Calculated properties

Task: estimate the LAK on r²SCAN geometries result for an O atom (bonded to 2 Ga and 1 Zn; 3.18 Å from the defect) at an O vacancy (charge 0; the missing O was bonded to 1 In, 2 Ga and 1 Zn; nearest metals Zn at 1.5 Å, Ga at 1.7 Å, Ga at 2.3 Å, In at 2.4 Å and Ga at 3.7 Å) in a-InGaZnO₄ at a low density of 5.53 g/cm³ (remark: such values missed their lab check; a learned potential made the glass).
Answer: oxygen-17 quadrupolar coupling C_Q 4.92 MHz